First-principles data

At the r2SCAN level, BeMg₃SeS₃ [Cm] (remark: doubtful) shows a directional harmonic mean hole mass ⟨1/mh*⟩⁻¹ of 0.801 m_e.

According to r²SCAN+D3(BJ), Te4AsP3I4 [P3m1] has a directional harmonic mean hole mass ⟨1/mh*⟩⁻¹ of 0.454 m_e, a maximum zone-centre vibrational frequency of the computational cell of 296.7 cm^-1 and an enthalpy of mixing ΔH_mix from the P3m1 end members TeAsI and TePI of 0.085 meV per atom.

At the r2SCAN level, HgAlSI [P3m1] shows a directional harmonic mean hole mass ⟨1/mh*⟩⁻¹ of 0.598 m_e.

At the TASK level, ordered In₀.₈Al₀.₂As [I-4m2] shows a directional harmonic mean hole mass ⟨1/mh*⟩⁻¹ of 0.149 m_e.

At the r²SCAN+D3(BJ)-ATM level, LaLuNb₂O₈ [Cm] shows a directional harmonic mean hole mass ⟨1/mh*⟩⁻¹ of 3.029 m_e.

At the r²SCAN+D3(BJ)-ATM level, Ga₅NPAs₃ [Cm] shows a directional harmonic mean hole mass ⟨1/mh*⟩⁻¹ of 0.110 m_e.

At the r2SCAN level, BiSbIn₂O₆ [R3] shows a directional harmonic mean hole mass ⟨1/mh*⟩⁻¹ of 2.946 m_e, a Hill-averaged shear modulus GH of 29.45 GPa, a VRH Young's modulus of 73.78 GPa, a maximum zone-centre vibrational frequency of the computational cell of 664.5 cm^-1, a Poisson's ratio (Voigt–Reuss–Hill average) of 0.253 and a longitudinal sound velocity vl (polycrystalline) of 3.510 km s⁻¹.

At the rMGGAC level, Na2AgF3 [Immm] shows a directional harmonic mean hole mass ⟨1/mh*⟩⁻¹ of 2.043 m_e.

According to vdW-DF2, Ca₂PbI₆ [C2/m] (remark: doubtful) has a directional harmonic mean hole mass ⟨1/mh*⟩⁻¹ of 1.186 m_e.

At the PBEsol level, LiTlSSe [Cc] shows a directional harmonic mean hole mass ⟨1/mh*⟩⁻¹ of 0.392 m_e, a Hill-averaged shear modulus GH of 12.76 GPa, a VRH Young's modulus of 33.90 GPa, a Poisson's ratio (Voigt–Reuss–Hill average) of 0.328, a longitudinal sound velocity vl (polycrystalline) of 3.050 km s⁻¹ and a transverse sound velocity vt of the polycrystalline aggregate of 1.542 km s⁻¹.

According to LDA, TiSnS₄ [P222₁] (remark: doubtful) has a directional harmonic mean hole mass ⟨1/mh*⟩⁻¹ of 2.393 m_e.

At the r2SCAN level, Sn₅CdS₆ [C2/m] (remark: doubtful) shows a directional harmonic mean hole mass ⟨1/mh*⟩⁻¹ of 0.272 m_e.

At the r2SCAN level, Al₅As₃O₃ [Pmm2] shows a directional harmonic mean hole mass ⟨1/mh*⟩⁻¹ of 0.289 m_e.

At the PBEsol level, Cs₂AuBr [Fm-3m] shows a directional harmonic mean hole mass ⟨1/mh*⟩⁻¹ of 1.359 m_e, a Hill-averaged shear modulus GH of 9.43 GPa, a VRH Young's modulus of 23.39 GPa, a C11 of 27.77 GPa and a C12 of 8.61 GPa.

At the PBEsol level, Ba2AgP [R3m] shows a directional harmonic mean hole mass ⟨1/mh*⟩⁻¹ of 0.904 m_e, a Hill-averaged shear modulus GH of 11.81 GPa, a VRH Young's modulus of 30.47 GPa, a C11 of 40.01 GPa and a C12 of 19.35 GPa.

At the PBEsol level, Na₄AgF₄Br [Cm] (remark: doubtful) shows a directional harmonic mean hole mass ⟨1/mh*⟩⁻¹ of 2.173 m_e.